Compound & Space group & Functional & Result \\
\hline
Sr2YPd4Sn3 & P-4m2, tetragonal & r²SCAN & elastic constant (C11) 111 GPa; elastic constant (C12) 49.6 GPa; elastic constant (C13) 65.0 GPa; elastic constant (C33) 111 GPa; elastic constant (C66) 28.7 GPa \\
Mg5PdPt6 & Immm, orthorhombic & r²SCAN & reflectance (450 nm) 57 %; reflectance (550 nm) 58 %; reflectance (633 nm) 60 %; reflectance (650 nm) 60 % \\
In5Sn2Bi4 & P2/m & r2SCAN+rVV10 & colour CIELAB (L*) 89; colour CIELAB (a*) 0.00; colour CIELAB (b*) 1; colour CIELAB (C*) 1 \\
Ti4OS8Cl6 & C2/c, monoclinic & r2SCAN+rVV10 & calculated least direct gap 1.82 eV \\
C6H12MnN8O2 & C2/c & r2SCAN+rVV10 & quadrupole coupling size (O) 8.16 MHz; highest NQR line (O) 2.26 MHz \\
RhAuSb6 & C2/m, monoclinic & r2SCAN+rVV10 & field gradient Vzz (Rh) -1.38 ×10²¹ V/m²; field gradient's asymmetry (Rh) 0.82 \\
FrAgAu2S2 & C2/m & r2SCAN+rVV10 & mean Bader basin volume (Fr) 40.3 Å³; mean Bader basin volume (Ag) 23.8 Å³; mean Bader basin volume (Au) 28.5 Å³; mean Bader basin volume (S) 25.4 Å³ \\
Ti3Fe2Ni & P4/mmm, tetragonal & r²SCAN & electrons per atom (filled shells, Ti 3d) 2.9; band centre from the Fermi level (filled shells, Ti 3d) -2.25 eV; electrons per atom (filled shells, Fe 3d) 6.9; band centre from the Fermi level (filled shells, Fe 3d) -2.02 eV; electrons per atom (filled shells, Ni 3d) 8.8; band centre from the Fermi level (filled shells, Ni 3d) -2.61 eV \\
NaMgBi & P4/nmm & r2SCAN+rVV10 shifted to the HSE06 gap & refractive index at 589 nm (across c) 4.05; refractive index at 589 nm (along c) 3.87 \\
La2Cu3Si5 & Ibam, orthorhombic & r²SCAN & interband ε2 (3 eV) 16; interband ε2 (5 eV) 8.8 \\
Ca3N2 & C2/m, monoclinic & r2SCAN shifted to the HSE06 gap & refractive index at long wavelengths 2.32; electronic permittivity 5.40; refractive index at 589 nm 2.50; birefringence at long wavelengths 0.072; birefringence at 589 nm 0.089; onset of direct absorption at 1 per μm 2.93 eV \\
Ca2Rh4ZnSb3 & P-4m2, tetragonal & r²SCAN & unscreened plasma energy of free electrons 3.75 eV; least unscreened plasma energy over polarisations 3.46 eV; lowest plasmon 13.70 eV; plasmonic quality −ε1/ε2 at 633 nm 0.33; sunlight absorbed by an opaque piece 41 %; daylight through a 10 nm film 33 % \\
SrAg4Au & F-43m, cubic & r²SCAN & colour CIELAB (L*) 84; colour CIELAB (a*) 1; colour CIELAB (b*) 6; colour CIELAB (C*) 6 \\
CsPu(AsO4)2 & P-3, trigonal & r2SCAN shifted to the HSE06 gap & refractive index at long wavelengths 1.82; electronic permittivity 3.31; refractive index at 589 nm 1.89; birefringence at long wavelengths 0.075; birefringence at 589 nm 0.089; onset of direct absorption at 1 per μm 2.66 eV \\
Na3Sr2UO6 & C2/m, monoclinic & r2SCAN+U & energy of formation -2.79 eV/atom \\
Nb2NiB2 & Cmmm, orthorhombic & r²SCAN & mean Bader basin volume (Nb) 12.5 Å³; mean Bader basin volume (Ni) 13.6 Å³; mean Bader basin volume (B) 8.9 Å³ \\